First-principles data

PBEsol (partly with r²SCAN force constants) + T-matrix and Boltzmann transport predicts that a substitutional calcium impurity at the carbon site (CaC) in β-CSi (off-centre Ca configuration, q = +2, n_def = 1 × 10^20 cm^-3, phonon–electron scattering omitted) (remark: the same calculation in r2SCAN missed its lab check on dopants that give free carriers; the defect's scattering is probably a little low; from a small supercell, whose images affect the defect strongly) has a mean phonon-defect scattering rate (2 THz) of 0.86 ns⁻¹, a mean phonon-defect scattering rate (3 THz) of 19 ns⁻¹, a mean phonon-defect scattering rate (4 THz) of 250 ns⁻¹, a mean phonon-defect scattering rate (6 THz) of 150 ns⁻¹, a mean phonon-defect scattering rate (8 THz) of 180 ns⁻¹ and a mean phonon-defect scattering rate (12 THz) of 170 ns⁻¹. PBEsol (partly with r²SCAN force constants) + T-matrix and Boltzmann transport gives a substitutional strontium impurity at the gallium site (SrGa) in beta-Ga2O3 in No. 12 (octahedrally coordinated Ga site, q = -1, defect density 1e20 cm⁻³, without phonon-carrier scattering) (remark: the same calculation in r2SCAN missed its lab check on dopants that give free carriers; the defect's scattering is probably a little low; the longest shear waves are probably too slow) a mean phonon-defect scattering rate (1 THz) of 1.1 ns⁻¹. r²SCAN + T-matrix and Boltzmann transport gives a substitutional yttrium impurity at the zinc site (YZn) in GaInO4Zn in No. 160 (ordered host, 1×10²⁰ defects per cm³ in charge state +1, excluding free-carrier scattering) (remark: this method missed its lab check on dopants that give free carriers; the defect's scattering is probably a little low; the real, disordered material conducts heat much less well) a mean phonon-defect scattering rate (0.5 THz) of 0.061 ns⁻¹, a mean phonon-defect scattering rate (1 THz) of 1.1 ns⁻¹ and a mean phonon-defect scattering rate (1.5 THz) of 10 ns⁻¹. r²SCAN + T-matrix and Boltzmann transport predicts that a substitutional cobalt impurity at the boron site (CoB) in BN in No. 216 (neutral defect with 2 unpaired electrons, concentration 1 × 10²⁰ cm⁻³) (remark: this method missed its lab check; leaves out scattering by the defect's spin or reorientation; rough, as its electronic state depends on the k-points; the force constants are rough) has a mean phonon-defect scattering rate (3 THz) of 1.2 ns⁻¹, a mean phonon-defect scattering rate (4 THz) of 6.4 ns⁻¹, a mean phonon-defect scattering rate (6 THz) of 310 ns⁻¹, a mean phonon-defect scattering rate (8 THz) of 320 ns⁻¹, a mean phonon-defect scattering rate (12 THz) of 140 ns⁻¹ and a mean phonon-defect scattering rate (16 THz) of 140 ns⁻¹.